At the r2SCAN level, an O atom (bonded to 1 In and 2 Ga; to 2 Ga without the defect; 2.81 Å from the defect) at an O vacancy holding one H (charge +1; as H on metal; the missing O was bonded to 1 In and 2 Ga; nearest metals Ga at 1.8 Å, Ga at 2.0 Å, In at 2.5 Å, In at 3.2 Å and Zn at 3.2 Å) in amorphous phase of InGaZnO4 (270 K/ps quench) (remark: such values missed their lab check; a learned potential made the glass; includes a lasting rearrangement of the glass) shows a ¹⁷O quadrupole coupling constant (C_Q) of 5.33 MHz and an asymmetry parameter η of the electric field gradient tensor of 0.73.